Simulation summary

We ran PBEsol on the (311) face of VIr$_3$ (#221) (6.9 Å film) and found that its work function is 4.86 eV.

We ran PBEsol on the (100) face of CaRhNiSi$_2$ (#119) (4.0 Å film) and found that its work function is 4.11 eV.